4H-SiC (P63mc), Be on Si's site next to vanadium (V, which isn't a vacancy) on Si's site, 4H polytype, charge -2, spin 1/2, on the hexagonal site of Si and the quasi-cubic site of Si, about Cs symmetry, nucleus: Si with 4 C at 1.85 to 1.89 Å, 2.96 Å from the atom with the most spin, mean of 2 alike by PBEsol on HSE06 geometries (remark: the isotropic part lacks core polarization) → isotropic ²⁹Si hyperfine coupling a -33.5 MHz, axial ²⁹Si hyperfine coupling b (A∥ = a + 2b) -1.43 MHz